Simulation summary

* gas-phase reaction TiCl4 + Si(CH3)(OSiH3)3 → Ti(CH3)Cl3 + SiCl(OSiH3)3, second reactant: a molecular model of a methyl; surface modeled: a low-k organosilicate: ωB97M-V//ωB97X-D3(BJ) (remark: another of the model's groups binds in the highest saddle, which may lie too low) Eckart tunneling correction factor for the highest transition state at 100 °C 1, Eckart tunneling correction factor for the highest transition state at 200 °C 1, Eckart tunneling correction factor for the highest transition state at 300 °C 1, Eckart tunneling correction factor for the highest transition state at 400 °C 1
* gas-phase formation of SiHCl2CH2CH3 and AlH(C2H5)2 from SiH2Cl2 and Al(C2H5)3 via ligand exchange: ωB97M-V//ωB97X-D3(BJ) Eckart tunneling correction factor for the highest transition state at 100 °C 1, Eckart tunneling correction factor for the highest transition state at 200 °C 1, Eckart tunneling correction factor for the highest transition state at 300 °C 1, Eckart tunneling correction factor for the highest transition state at 400 °C 1
* gas-phase silylation Ni(CH2CHCH2)Cp + Si2H6 → Ni(SiH3)Cp + SiH3CH2CHCH2: ωB97M-V//ωB97X-D3(BJ) Eckart κ(T) at T = 100 °C for the highest TS of the reaction on the singlet surface 1, Eckart κ(T) at T = 200 °C for the highest TS of the reaction on the singlet surface 1, Eckart κ(T) at T = 300 °C for the highest TS of the reaction on the singlet surface 1, Eckart κ(T) at T = 400 °C for the highest TS of the reaction on the singlet surface 1
* gas-phase reaction Ru(C2H5)Cp(CO)2 + HOSiH2OSiH2OH → Ru(OSiH2OSiH2OH)Cp(CO)2 + C2H6, second reactant: a molecular model of a pair of neighbouring silanols; surface modeled: silica: ωB97M-V//ωB97X-D3(BJ) Eckart tunneling correction factor for the highest transition state at 100 °C 1, Eckart tunneling correction factor for the highest transition state at 200 °C 1, Eckart tunneling correction factor for the highest transition state at 300 °C 1, Eckart tunneling correction factor for the highest transition state at 400 °C 1
* gas-phase protolysis Cu(acac)2 + HI → Cu(acac)I + Hacac, Hacac: acetylacetone (enol), acac: acetylacetonate: ωB97M-V//ωB97X-D3(BJ) Eckart tunneling correction factor for the highest transition state at 100 °C 1, Eckart tunneling correction factor for the highest transition state at 200 °C 1, Eckart tunneling correction factor for the highest transition state at 300 °C 1, Eckart tunneling correction factor for the highest transition state at 400 °C 1
* the gas-phase abstraction Pt(MeCp)(CH3)3 + CH3 → Pt(cyclo[C(CH2)CHCHCHCH])(CH3)3 + CH4: ωB97M-V//ωB97X-D3(BJ) Eckart tunneling correction factor for the highest transition state at 100 °C 9.6, Eckart tunneling correction factor for the highest transition state at 200 °C 3.7, Eckart tunneling correction factor for the highest transition state at 300 °C 2.4, Eckart tunneling correction factor for the highest transition state at 400 °C 1.9
* gas-phase protolysis Pt(acac)2 + N2H4 → Pt(NH2NH)(acac) + Hacac, Hacac: acetylacetone (enol), acac: acetylacetonate: ωB97M-V//ωB97X-D3(BJ) Eckart tunneling correction factor for the highest transition state at 100 °C 1, Eckart tunneling correction factor for the highest transition state at 200 °C 1, Eckart tunneling correction factor for the highest transition state at 300 °C 1, Eckart tunneling correction factor for the highest transition state at 400 °C 1
* gas-phase reaction Hf(CH3O)3Cp + C6H5OH → Hf(OC6H5)(CH3O)2Cp + CH3OH, second reactant: a molecular model of a phenolic hydroxyl; surface modeled: an oxidised carbon mask, or a resist: ωB97M-V//ωB97X-D3(BJ) Eckart tunneling correction factor for the highest transition state at 100 °C 1, Eckart tunneling correction factor for the highest transition state at 200 °C 1, Eckart tunneling correction factor for the highest transition state at 300 °C 1, Eckart tunneling correction factor for the highest transition state at 400 °C 1
* protonolysis reaction TaBr5(g) + CH3OH(g) → Ta(CH3O)Br4(g) + HBr(g): ωB97M-V//ωB97X-D3(BJ) Eckart tunneling correction factor for the highest transition state at 100 °C 1, Eckart tunneling correction factor for the highest transition state at 200 °C 1, Eckart tunneling correction factor for the highest transition state at 300 °C 1, Eckart tunneling correction factor for the highest transition state at 400 °C 1
* gas-phase protolysis Mo(CH2CHCH2)Cp(CO)2 + HCl → Mo(CH2CHCH2)Cl(CO)2 + CpH: ωB97M-V//ωB97X-D3(BJ) Eckart tunneling correction factor for the highest transition state at 100 °C 1, Eckart tunneling correction factor for the highest transition state at 200 °C 1, Eckart tunneling correction factor for the highest transition state at 300 °C 1, Eckart tunneling correction factor for the highest transition state at 400 °C 1
* gas-phase oxidative addition Ru(chd)(CO)2 + SiH2Cl2 → Ru(SiH2Cl)(chd)Cl(CO)2, chd: 1,3-cyclohexadiene: ωB97M-V//ωB97X-D3(BJ) Eckart tunneling correction factor for the highest transition state at 100 °C 1, Eckart tunneling correction factor for the highest transition state at 200 °C 1, Eckart tunneling correction factor for the highest transition state at 300 °C 1, Eckart tunneling correction factor for the highest transition state at 400 °C 1
* the gas-phase oxidative addition RhCl(CO)2 + CH3CH2I → Rh(C2H5)ClI(CO)2: ωB97M-V//ωB97X-D3(BJ) Eckart tunneling correction factor for the highest transition state at 100 °C 1.1, Eckart tunneling correction factor for the highest transition state at 200 °C 1, Eckart tunneling correction factor for the highest transition state at 300 °C 1, Eckart tunneling correction factor for the highest transition state at 400 °C 1
* gas-phase formation of Ni(CH2CHCH2)(C2H5) and Zn(CH2CHCH2)(C2H5) from Ni(CH2CHCH2)2 and Zn(C2H5)2 via ligand exchange: ωB97M-V//ωB97X-D3(BJ) Eckart tunneling correction factor for the highest transition state at 100 °C 1, Eckart tunneling correction factor for the highest transition state at 200 °C 1, Eckart tunneling correction factor for the highest transition state at 300 °C 1, Eckart tunneling correction factor for the highest transition state at 400 °C 1
* oxidative addition IrCl3(g) + HCl(g) → IrHCl4(g): ωB97M-V//ωB97X-D3(BJ) Eckart tunneling correction factor for the highest transition state at 100 °C 1.5, Eckart tunneling correction factor for the highest transition state at 200 °C 1.3, Eckart tunneling correction factor for the highest transition state at 300 °C 1.2, Eckart tunneling correction factor for the highest transition state at 400 °C 1.1
* gas-phase reaction CH3CH2SH + Si(OH)3(Si(OH)3) → SiH(OH)3 + Si(OH)3(SCH2CH3), second reactant: a molecular model of an oxygen vacancy, which is an Si-Si bond; surface modeled: silica: ωB97M-V//ωB97X-D3(BJ) Eckart tunneling correction factor for the highest transition state at 100 °C 1.1, Eckart tunneling correction factor for the highest transition state at 200 °C 1, Eckart tunneling correction factor for the highest transition state at 300 °C 1, Eckart tunneling correction factor for the highest transition state at 400 °C 1
* protolysis reaction MoF6(g) + (CH3)2NNH2(g) → Mo(CH3N(CH3)NH)F5(g) + HF(g): ωB97M-V//ωB97X-D3(BJ) Eckart tunneling correction factor for the highest transition state at 100 °C 1.6, Eckart tunneling correction factor for the highest transition state at 200 °C 1.4, Eckart tunneling correction factor for the highest transition state at 300 °C 1.2, Eckart tunneling correction factor for the highest transition state at 400 °C 1.2